First-principles data

## Sb2B3N5 [I-4m2]
GGA-PBEsol results
remark: without LO-TO splitting
highest Γ-point phonon frequency: 1012 cm⁻¹

## NaLi2Rh3Te6 [R-3]
GGA-PBEsol results
remark: without LO-TO splitting
highest Γ-point phonon frequency: 223 cm⁻¹